DFT results

Compound & Symmetry & System & Functional & Remark & Result \\
\hline
wurtzite ZnO & P63mc & -3% biaxial strain in the (0001) plane & PET-MAD-S 1.6 (machine-learned potential) & - & elastic strain energy 14.85 meV/atom; average in-plane stress (tensile positive) -6.813 GPa \\
BGaP2 & #156 & (0001) plane strained biaxially by +1% & PBEsol & - & elastic strain energy 2.458 meV/atom; average in-plane stress (tensile positive) 2.481 GPa \\
beta-Ga2O3 & C2/m & +3% uniaxial strain along [010] & GFN1-xTB (tight binding) & - & elastic strain energy 4.344 meV/atom; uniaxial stress (+ tensile, − compressive) 4.050 GPa \\
AgTlI2 & I4/mcm & -0.5% biaxial strain in the (001) plane & PBEsol & - & elastic strain energy 0.182 meV/atom; average in-plane stress (tensile positive) -0.178 GPa \\
Zn2GaAl3O8 & Cm & +2.4% biaxial strain in the (100) plane, other dimensions held & SevenNet-0 (machine-learned potential) & - & elastic strain energy 14.74 meV/atom; average in-plane stress (tensile positive) 8.974 GPa \\
AlB2GaN4 & #8 & ε_[001] = -1.5%, uniaxial & MACE-MPA-0 (machine-learned potential) & - & elastic strain energy 2.247 meV/atom; uniaxial stress (+ tensile, − compressive) -5.689 GPa \\
MgAg & R-3m & -1.5% biaxial strain in the (0001) plane & EAM (force field) & doubtful: it relaxed to a cell whose proportions differ from the given one's by over 8% & elastic strain energy 3.764 meV/atom; average in-plane stress (tensile positive) -2.162 GPa \\
triiron nitride (Fe3N) & #182 & (11-20) plane strained biaxially by -2% & MACE-MPA-0 (machine-learned potential) & - & elastic strain energy 7.586 meV/atom; average in-plane stress (tensile positive) -6.064 GPa \\
SiH & P-3m1 & -3% biaxial strain in the (0001) plane & rev-vdW-DF2 & - & elastic strain energy 13.48 meV/atom; average in-plane stress (tensile positive) -4.493 GPa \\
silica (SiO2) & #198 & +2.4% axial strain along [110] at fixed cross-section & PET-OMat-S+D3(BJ) (machine-learned potential) & - & elastic strain energy -2.953 meV/atom; uniaxial stress (+ tensile, − compressive) 1.648 GPa \\
AlAsInSb & #160 & ε_[0001] = -1.5%, uniaxial & PET-OMAD-S (machine-learned potential) & - & elastic strain energy 1.652 meV/atom; uniaxial stress (+ tensile, − compressive) -1.211 GPa \\
MoSi6W2 & #21 & ε_[100] = +4.5%, uniaxial & MACE-MPA-0 (machine-learned potential) & - & elastic strain energy 32.82 meV/atom; uniaxial stress (+ tensile, − compressive) 16.02 GPa \\
HfO4Sn & #65 & ε_[100] = +1.2%, uniaxial & optB88-vdW & - & elastic strain energy 1.756 meV/atom; uniaxial stress (+ tensile, − compressive) 3.682 GPa \\
VNbCB & R3m & +3% uniaxial strain along [0001] & PET-MAD-S 1.6 (machine-learned potential) & - & elastic strain energy 11.35 meV/atom; uniaxial stress (+ tensile, − compressive) 11.47 GPa \\
GaN2Y & #156 & (0001) plane strained biaxially by +2.4% & PBEsol & - & elastic strain energy 7.315 meV/atom; average in-plane stress (tensile positive) 3.224 GPa \\
BaGaGeH & #156 & under biaxial strain of +4.5% in the (11-20) plane, other dimensions fixed & PBE+D3 & - & elastic strain energy 25.03 meV/atom; average in-plane stress (tensile positive) 3.582 GPa \\
C2Ge2Si3Sn & #6 & [001]–[010] shear strain: +4.5% & PET-OMAD-S (machine-learned potential) & - & elastic strain energy 2.865 meV/atom; shear stress 1.316 GPa \\
Co3Ni3Pt2 & #115 & (001) plane strained biaxially by -0.8% & SevenNet-l3i5 (machine-learned potential) & - & elastic strain energy 1.511 meV/atom; average in-plane stress (tensile positive) -2.558 GPa \\
GeSiO4 & I-4 & +1.5% biaxial strain in the (110) plane & PBE & - & elastic strain energy 1.351 meV/atom; average in-plane stress (tensile positive) 1.069 GPa \\
AlIn3N4 & #6 & (100) plane strained biaxially by +1.5% & PET-OMat-S (machine-learned potential) & - & elastic strain energy 5.332 meV/atom; average in-plane stress (tensile positive) 3.836 GPa \\
IrCo5 & Amm2 & +2% biaxial strain in the (100) plane & SevenNet-l3i5 (machine-learned potential) & - & elastic strain energy 10.54 meV/atom; average in-plane stress (tensile positive) 6.791 GPa \\
GeSeSn2Te2 & #156 & (0001) plane strained biaxially by -0.5% & LDA & - & elastic strain energy 0.374 meV/atom; average in-plane stress (tensile positive) -0.429 GPa \\
C2N2Ti3V & #166 & +1.6% axial strain along [0001] at fixed cross-section & PET-OMAD-S (machine-learned potential) & - & elastic strain energy 3.362 meV/atom; uniaxial stress (+ tensile, − compressive) 7.138 GPa \\
Co2Ni3Si10 & #166 & under biaxial strain of +1.6% in the (0001) plane, other dimensions fixed & GFN1-xTB (tight binding) & - & elastic strain energy 6.178 meV/atom; average in-plane stress (tensile positive) 4.003 GPa \\
Al4GaInN6 & #8 & -2.25% axial strain along [010] at fixed cross-section & PBEsol & - & elastic strain energy 6.383 meV/atom; uniaxial stress (+ tensile, − compressive) -7.924 GPa \\
Ge2N8Si3Sn & #6 & ε_[010] = +1%, uniaxial & PBE & - & elastic strain energy 1.311 meV/atom; uniaxial stress (+ tensile, − compressive) 3.582 GPa \\
cubic LAO & #221 & (001) plane strained biaxially by +0.8% & r²SCAN+D4 & - & elastic strain energy 1.563 meV/atom; average in-plane stress (tensile positive) 3.160 GPa \\
fluorite-type lead(II) fluoride & - & (111) plane strained biaxially by -1.5% & PET-OMAD-S (machine-learned potential) & - & elastic strain energy 1.978 meV/atom; average in-plane stress (tensile positive) -1.310 GPa \\
As4Ga4ScTa2Y & #21 & ε_[100] = +1%, uniaxial & MACE-MPA-0 (machine-learned potential) & - & elastic strain energy 0.770 meV/atom; uniaxial stress (+ tensile, − compressive) 1.365 GPa \\
Si4GeC3 & Cm & +1.5% uniaxial strain along [010] & PBE & doubtful & elastic strain energy 1.619 meV/atom; uniaxial stress (+ tensile, − compressive) 2.396 GPa \\
As2GaIn3Sb2 & #8 & (010) plane strained biaxially by +1.2% & r2SCAN & - & elastic strain energy 2.837 meV/atom; average in-plane stress (tensile positive) 1.259 GPa \\
chalcopyrite As2BeSn & #122 & ε_[110] = +1%, uniaxial & LDA & - & elastic strain energy 0.768 meV/atom; uniaxial stress (+ tensile, − compressive) 1.167 GPa \\